DFT results

Task: estimate the r2SCAN+SOC result for neutral interstitial helium (He_i) in Ga4PtRu2 (space group I4/mmm) (28 atoms per supercell, pure elements as reference) (remark: doubtful: it includes the strain energy of another functional's geometry).
Answer: formation energy E_f 1.3 eV

Task: estimate the DFT-r2SCAN result for a neutral vacancy on the oxygen sublattice (VO) (site 2 of 4) in HfGe3O8 (space group P2/m) (48 atoms per supercell, pure elements as reference).
Answer: formation energy E_f 5.2 eV